Simulation summary

r2SCAN+rVV10 with HSE06 band edges predicts that a tetragonal MgF2(110)/orthorhombic BaMgF4(010) junction has a valence band offset Ev(film) − Ev(substrate) of 0.47 eV and a conduction band offset Ec(film) − Ec(substrate) of 0.63 eV. r2SCAN+rVV10 predicts that P63/mmc Ta2AlC(0001) on P63/mmc Ti2GaC(0001) has an interfacial work of separation of 5.61 J/m^2, a minimum interfacial distance of 2.95 Å and a contact potential of 0.32 eV. r2SCAN+rVV10 gives Cu3Au(111) on top of rutile-type IrO2(100) an interfacial work of separation of 2.36 J/m^2, a min(W_sep, 2γ_metal) of 2.36 J/m^2, an angle of contact of 63 degrees and an interface spacing of 1.59 Å. r2SCAN+rVV10 gives the rhombohedral LaAlO3(11-20) (distorted by relaxation)/cubic TiN(100) interface (remark: carriers leaked into the film; this method missed its lab check) an out-of-plane electronic dielectric constant of the film of 4.47. r2SCAN+rVV10 with HSE06 band edges predicts that I-42d CuInS2(110) on F-43m GaP(110) has a valence band offset Ev(film) − Ev(substrate) of -0.08 eV. r2SCAN+rVV10 gives the cubic SrF2(110)/monolayer MoSe2 interface (remark: this method missed its lab check) a zero-frequency relative permittivity of the film's bulk crystal in the out-of-plane direction of 6.49 and a bulk high-frequency dielectric constant of the film material along the film normal of 2.18. r2SCAN+rVV10 predicts that the cubic GaSb(110)/cubic SnTe(110) interface has an interfacial work of separation of 0.80 J/m^2, a minimum interfacial distance of 2.73 Å and an interface dipole Δ of 0.14 eV. r2SCAN+rVV10 gives F-43m CdTe(111)B on P21/c BaO2H2(10-1) an interfacial work of separation of 0.58 J/m^2, a minimum interfacial distance of 2.10 Å and an interface dipole Δ of 1.11 eV.